Within r2SCAN with HSE06 band edges, a barium vacancy defect (VBa) in barium tetragermanate-type BaSi₄O₉ in P321, #150 (remark: further charges may be stable) is found to have a transition level above valence band (+2/-1) of 0.40 eV, a transition level below conduction band (+2/-1) of 6.05 eV, a transition level above valence band (-1/-2) of 2.02 eV and a transition level below conduction band (-1/-2) of 4.43 eV.
Substitutional scandium on the magnesium site (ScMg) in rhombohedral MgCN₂ in R3̄m, #166 was studied in r2SCAN with HSE06 band edges (remark: further charges may be stable), where its unpaired electrons (charge +1) equals 0.00, its unpaired electrons (charge -1) equals 0.00 and its unpaired electrons (charge -2) equals 1.
Within r2SCAN+rVV10, a cubic In₄Sb₃As(100) slab in P4̄3m, #215 (a half-occupied layer of Sb termination above 2 In) is found to have an outer atoms move out from slab middle (Sb) of 0.08 Å.
Within RPA+ on r2SCAN's orbitals, interstitial aluminum (Alᵢ) diffusion in zinc blende ZnSe (singly positive) (remark: this method missed its lab check) is found to have a migration barrier (in all three dimensions) of 0.82 eV.
a tetragonal V₄MoSb₄(210) slab in I4/m, #87 (VSb (out of V₄MoSb₂) termination above Sb, V₃MoSb (out of V₄MoSb₂) and Sb) was studied in DFT-r2SCAN, where its work function equals 4.53 eV.
C on N's site next to a vacancy of N in Si2N2O in Cmc21 was studied in DFT-HSE06 (remark: C_N–v_N can rearrange into a lower defect; shallow levels aren't counted), where its highest stable charge equals 3 e and its lowest stable charge equals -2 e.
Within r2SCAN with HSE06 band edges, Si on Ga's site in chalcopyrite CuGaSe2 in I-42d (in the growth that favours it most) (remark: further charges may be stable) is found to have a formation energy with Fermi level at valence band top (charge +1) of -0.11 eV, a formation energy with Fermi level at valence band top (charge 0) of 1.23 eV and a formation energy with Fermi level at valence band top (charge -1) of 2.96 eV.
Substitutional potassium on the barium site (KBa) in rhombohedral BaAl₂Sb₂O₇ in R32, #155 was studied in DD-RSH-CAM (remark: further charges may be stable), where its transition level above valence band (0/-1) equals 1.42 eV and its transition level below conduction band (0/-1) equals 4.37 eV.
Within DFT-r2SCAN, S as a dilute alloying solute in orthorhombic Co₂Si in Pnma, #62 (remark: it replaces Si) is found to have a heat of solution at saturation of 1.31 eV and a change of volume of 0.5 Å³ per solute atom.
Within DFT-r2SCAN, Zn on Ga's site next to a vacancy of Ga in wurtzite GaN in P63mc (remark: Zn_Ga–v_Ga(+1) can rearrange into a lower defect; the host may rearrange around Zn_Ga–v_Ga(+1); Zn_Ga–v_Ga(0) can rearrange into a lower defect; the host may rearrange around Zn_Ga–v_Ga(0); Zn_Ga–v_Ga can rearrange into a lower defect) is found to have a transition level above valence band (+1/0) of 0.63 eV.
Within DFT-HSE06, a zinc divacancy (VZn–VZn) in B4 ZnO (remark: v_Zn–v_Zn(-4) may not be converged) is found to have a transition level above valence band (-3/-4) of 2.46 eV and a transition level below conduction band (-3/-4) of 0.07 eV.
Within DFT-r2SCAN, Se as a dilute alloying solute in cubic NiSi₂ in Fm3̄m, #225 (remark: it replaces Si) is found to have a heat of solution at saturation of 2.29 eV and a change of volume of 8.8 Å³ per solute atom.